amorphous Ta57Hf43 oxide by r²SCAN with HSE06's shift (remark: a learned potential made the glass) -> theoretical Tauc gap 4.78 eV, refractive index at 633 nm 2.075
Al-Mg-Si-O glass (cation ratio Al:Mg:Si = 45:36:19) by a learned potential -> density 2.769 g/cm³, number density 82.42 atoms/nm³, mean coordination of the cations 4.407
amorphous Ta69Zn31 oxide by DFT (r2SCAN) (remark: a learned potential made the glass) -> static dielectric constant 17.5
Sr/Si-doped HfO₂ glass (9 cation % Sr and 8 cation % Si) by r²SCAN+rVV10 (remark: a learned potential made the glass) -> density 8.416 g/cm³, Young's modulus 120 GPa, mean coordination of the cations 6.21, mean bond length 2.130 Å, formation energy -3.65 eV/atom
amorphous Ge33As12Se55 by hybrid DFT (HSE06) (remark: a learned potential made the glass) -> theoretical gap without tail states 1.98 eV
Al₁₄B₁₄Si₁₃.₁O₄₀.₇N₁₈.₃ glass by r²SCAN with HSE06's shift (remark: a learned potential made the glass) -> theoretical Tauc gap 5.67 eV, refractive index at 633 nm 1.699
Hf₂₆.₄Sr₁₆.₂O₃₄.₅N₂₃ glass by r²SCAN with HSE06's shift (remark: a learned potential made the glass) -> theoretical Tauc gap 3.55 eV, refractive index at 633 nm 2.192
La₂₈.₆Al₈Si₃.₆O₅₅N₄.₈ glass by r²SCAN+rVV10 (remark: a learned potential made the glass) -> density 5.596 g/cm³, Young's modulus 90.7 GPa, mean coordination of the cations 5.98, mean bond length 2.350 Å, formation energy -3.39 eV/atom
germanium-arsenic-selenium-sulfur glass (46 at.% Ge, 11 at.% As, 31 at.% Se and 12 at.% S) by r²SCAN+rVV10 (remark: a learned potential made the glass) -> density 4.528 g/cm³, Young's modulus 34.2 GPa, mean coordination 3.04, mean bond length 2.437 Å, formation energy -0.102 eV/atom
gallium-tellurium-selenium glass (17 at.% Ga, 28 at.% Te and 55 at.% Se) by r²SCAN with HSE06's shift (remark: a learned potential made the glass) -> refractive index at 1550 nm 3.652
amorphous In81Sn19 oxide by r²SCAN+rVV10 (remark: a learned potential made the glass) -> density 6.818 g/cm³, Young's modulus 107 GPa, mean coordination of the cations 5.66, mean bond length 2.141 Å, formation energy -1.78 eV/atom
germanium-silicon-antimony-tellurium glass (11 at.% Ge, 19 at.% Si, 8 at.% Sb and 62 at.% Te) by r²SCAN with HSE06's shift (remark: a learned potential made the glass; this method failed a lab check: Tauc gap, between like materials) -> theoretical Tauc gap 0.985 eV